Simulation summary

Vanadium on the Zr site in monoclinic ZrO2 in #14 (charge -2, spin 3/2, about C1 symmetry, nucleus: O with 3 Zr at 2.11 to 2.21 Å and 1 V at 2.21 Å, 2.21 Å from the atom with the most spin) was studied in DD-PBE0 on HSE06 geometries, where its isotropic ¹⁷O hyperfine constant A_iso equals 1.59 MHz, its ¹⁷O anisotropic HFCC A_aniso (A∥ = A_iso + 2A_aniso) equals 0.31 MHz, its ¹⁷O quadrupolar coupling constant C_Q equals -0.87 MHz and its integrated spin magnetization in the atom's Voronoi volume equals 0.031 electrons.
Within HSE06, K on the Ga site in monoclinic Ga2O3 (charge +2, spin 2, on the Ga site with 4 O at a mean 1.84 Å, about C1 symmetry, nucleus: O with 3 Ga at 1.86 to 2.01 Å, 5.29 Å from the atom with the most spin) (remark: a lower, rearranged state exists; the ground state is unsure) is found to have an isotropic ¹⁷O hyperfine constant A_iso of -12.1 MHz, a ¹⁷O anisotropic HFCC A_aniso (A∥ = A_iso + 2A_aniso) of -15.0 MHz, a ¹⁷O quadrupolar coupling constant C_Q of 3.03 MHz, a quadrupole asymmetry parameter of 0.69, an integrated spin magnetization in the atom's Voronoi volume of 0.359 electrons and an integrated s spin density inside the atomic PAW sphere of 0.009 electrons.
Nb on Hf's site next to Y on Hf's site in monoclinic HfO2 in P21/c (charge +1, spin 1/2, about C1 symmetry, nucleus: O with 2 Hf at 2.14 to 2.16 Å and 1 Y at 2.37 Å, with the most spin) was studied in r²SCAN on HSE06 geometries (remark: in a test radical the isotropic part was over 25% off the all-electron value), where its isotropic ¹⁷O hyperfine constant A_iso equals -76.8 MHz and its ¹⁷O anisotropic HFCC A_aniso (A∥ = A_iso + 2A_aniso) equals -97.9 MHz.
Within DD-PBE0 on HSE06 geometries, C on O's site next to F on O's site in α-Al2O3 in R-3c (charge +1, spin 1, about C1 symmetry, nucleus: O with 4 Al at 1.84 to 2.01 Å, 2.73 Å from the atom with the most spin) (remark: the ground state is unsure) is found to have an isotropic ¹⁷O hyperfine constant A_iso of -13.3 MHz, a ¹⁷O anisotropic HFCC A_aniso (A∥ = A_iso + 2A_aniso) of -3.51 MHz, a ¹⁷O quadrupolar coupling constant C_Q of 2.40 MHz and an integrated spin magnetization in the atom's Voronoi volume of 0.043 electrons.
Within HSE06, Sc on Hf's site next to Sr on Hf's site in HfZrO4 in Pc (polar orthorhombic phase, Hf and Zr in alternate (001) planes, charge 0, spin 1/2, about C1 symmetry, nucleus: O with 1 O at 2.08 Å, 1 Hf at 2.10 Å, 1 Zr at 2.12 Å and 1 Sr at 2.32 Å, with the most spin) (remark: a lower, rearranged state exists) is found to have an isotropic ¹⁷O hyperfine constant A_iso of -57.3 MHz, a ¹⁷O anisotropic HFCC A_aniso (A∥ = A_iso + 2A_aniso) of -98.1 MHz, a ¹⁷O quadrupolar coupling constant C_Q of -10.1 MHz, a quadrupole asymmetry parameter of 0.36, an integrated spin magnetization in the atom's Voronoi volume of 0.608 electrons and an integrated s spin density inside the atomic PAW sphere of 0.011 electrons.
Tc on the Ti site in rutile TiO2 (charge -2, spin 3/2, about Cs symmetry, nucleus: O with 2 Ti at 1.86 to 1.94 Å and 1 Tc at 2.05 Å, 2.05 Å from the atom with the most spin, mean of 2 alike) was studied in PBEsol on HSE06 geometries (remark: this charge is never the stable one), where its isotropic ¹⁷O hyperfine constant A_iso equals -0.40 MHz, its ¹⁷O anisotropic HFCC A_aniso (A∥ = A_iso + 2A_aniso) equals -1.85 MHz, its ¹⁷O quadrupolar coupling constant C_Q equals -2.63 MHz and its integrated spin magnetization in the atom's Voronoi volume equals 0.045 electrons.
Within DD-PBE0 on HSE06 geometries, In on the Sn site next to In on the Sn site in cassiterite (SnO2) (charge 0, spin 1, about Cs symmetry, nucleus: O with 2 Sn at 2.16 to 2.18 Å and 1 In at 2.30 Å, 3.33 Å from the atom with the most spin) is found to have an isotropic ¹⁷O hyperfine constant A_iso of -25.2 MHz, a ¹⁷O anisotropic HFCC A_aniso (A∥ = A_iso + 2A_aniso) of -65.5 MHz, a ¹⁷O quadrupolar coupling constant C_Q of -13.6 MHz and an integrated spin magnetization in the atom's Voronoi volume of 0.895 electrons.
Within PBEsol on HSE06 geometries, Hf on the Si site next to interstitial Cu in α-quartz SiO2 in #154 (charge 0, spin 1/2, about C1 symmetry, nucleus: O with 1 Si at 1.59 Å and 1 Hf at 1.93 Å, 4.04 Å from the atom with the most spin) (remark: this charge is never the stable one) is found to have an isotropic ¹⁷O hyperfine constant A_iso of -17.2 MHz, a ¹⁷O anisotropic HFCC A_aniso (A∥ = A_iso + 2A_aniso) of -0.90 MHz, a ¹⁷O quadrupolar coupling constant C_Q of -2.61 MHz and an integrated spin magnetization in the atom's Voronoi volume of 0.009 electrons.
Within DD-PBE0 on HSE06 geometries, B on the Mg site next to N on the O site in MgO (magnesium oxide) in #225 (charge +1, spin 1/2, about Cs symmetry, nucleus: O with 6 Mg at 2.08 to 2.18 Å, 2.93 Å from the atom with the most spin, mean of 2 alike) (remark: this charge is never the stable one) is found to have an isotropic ¹⁷O hyperfine constant A_iso of -8.96 MHz, a ¹⁷O anisotropic HFCC A_aniso (A∥ = A_iso + 2A_aniso) of -7.14 MHz, a ¹⁷O quadrupolar coupling constant C_Q of -0.79 MHz and an integrated spin magnetization in the atom's Voronoi volume of 0.040 electrons.
Cd on the Ge site in rutile GeO2 in #136 (charge 0, spin 1, about D2h symmetry, nucleus: O with 2 Ge at 1.84 to 1.87 Å and 1 Cd at 2.06 Å, 2.06 Å from the atom with the most spin, mean of 4 alike) was studied in DD-PBE0 on HSE06 geometries, where its isotropic ¹⁷O hyperfine constant A_iso equals -22.1 MHz, its ¹⁷O anisotropic HFCC A_aniso (A∥ = A_iso + 2A_aniso) equals -21.7 MHz, its ¹⁷O quadrupolar coupling constant C_Q equals 9.29 MHz and its integrated spin magnetization in the atom's Voronoi volume equals 0.250 electrons.
Within PBEsol on HSE06 geometries, Re on the Ti site in antiferrodistortive SrTiO3 (charge +2, spin 1/2, about C1 symmetry, nucleus: O with 1 Re at 1.85 Å, 1 Ti at 2.16 Å and 2 Sr at 2.71 to 2.75 Å, 1.85 Å from the atom with the most spin) (remark: some of the distortion may be the host's own) is found to have an isotropic ¹⁷O hyperfine constant A_iso of 0.75 MHz, a ¹⁷O anisotropic HFCC A_aniso (A∥ = A_iso + 2A_aniso) of -1.13 MHz, a ¹⁷O quadrupolar coupling constant C_Q of -0.66 MHz and an integrated spin magnetization in the atom's Voronoi volume of -0.009 electrons.
Within r²SCAN on HSE06 geometries, Al on the Si site next to interstitial H in ZrSiO4 in #141 (charge +1, spin 1/2, about C1 symmetry, nucleus: O with 1 Si at 1.63 Å and 2 Zr at 2.13 to 2.34 Å, 2.68 Å from the atom with the most spin) (remark: in a test radical the isotropic part was over 25% off the all-electron value) is found to have an isotropic ¹⁷O hyperfine constant A_iso of -12.7 MHz and a ¹⁷O anisotropic HFCC A_aniso (A∥ = A_iso + 2A_aniso) of -13.4 MHz.